First-principles data

Q: What does PBE give for BaSrTi2O6 (BST50) [P4/mmm] (under uniaxial strain of +1% in the [110] direction)?
A: The electron band mass is 0.60 m_0.

Task: estimate the LDA result for In2Ga2Al3P7 [I-4m2] (remark: doubtful).
Answer: electron band mass 0.28 m_0

Q: What does rSCAN give for the scandium hafnium tantalum oxide ScHf2TaO8 [I-4]?
A: The electron band mass is 1.76 m_0.

Task: estimate the PBE result for HfZrO4 (HZO) [P21].
Answer: electron band mass 1.52 m_0

Q: What does PBE+D3(BJ) give for Sn2PtS6 [P-3m1]?
A: The electron band mass is 0.41 m_0.

Task: estimate the LDA result for the lead mercury telluride PbHgTe2 [R3m] (+3.6% biaxial strain in (0001), no Poisson relaxation).
Answer: electron band mass 0.26 m_0

Q: What does PBE+D3 give for the beryllium sulfide BeS2 [Cccm] ((001) biaxial strain, ε = +3%)?
A: The electron band mass is 0.32 m_0.

Q: What does LDA give for cubic BTO [Pm-3m] ((111) biaxial strain, ε = -2%)?
A: The electron band mass is 0.55 m_0.
In experiments on unstrained BaTiO3 (phase not stated), the electron mass is 10 m_e (smallest effective mass, slightly oxygen-deficient).